Calculated properties

[DFT-r2SCAN] hexagonal Y3IrIn3Ge2 (space group P-62m): worst-axis ρ_0λ = 42.0 ×10⁻¹⁶ Ω m²
[DFT-r2SCAN] monoclinic PdCu5 (space group C2/m): worst-axis ρ_0λ = 9.78 ×10⁻¹⁶ Ω m²
[DFT-r2SCAN] tetragonal Pd5AgBi2 (space group I4/mmm): worst-axis ρ_0λ = 16.7 ×10⁻¹⁶ Ω m²
[DFT-r2SCAN] orthorhombic La3Pt4P4 (space group Immm): worst-axis ρ_0λ = 75.5 ×10⁻¹⁶ Ω m²
[DFT-r2SCAN] orthorhombic SmIrGe2 (space group Immm): worst-axis ρ_0λ = 51.9 ×10⁻¹⁶ Ω m²
[DFT-r2SCAN] Ti3Ni4Al (space group P4/mmm): worst-axis ρ_0λ = 9.47 ×10⁻¹⁶ Ω m²
[DFT-r2SCAN] Sc2OsZn (space group P4/mmm): worst-axis ρ_0λ = 13.9 ×10⁻¹⁶ Ω m²
[DFT-r2SCAN] tetragonal Ca2MgSnN (space group P4/mmm): worst-axis ρ_0λ = 44.9 ×10⁻¹⁶ Ω m²